Calculated properties

Calculations on the (10-10) surface plane of SiC in P63/mmc, hexagonal (7.4 Å film) with DFT (PBEsol) yield a work function φ of 6.1 eV. Experimentally, SiC (4H, P63mc) has a work function of 4.5 eV. With HSE06@PBE, we obtain for the (110) surface plane of cubic ZnTe (10.7 Å film) a computed lowest direct band-gap energy E_dir of 2.606 eV. Measurements on bulk ZnTe (cubic, F-43m) find a band gap of 2.26 eV (300 K).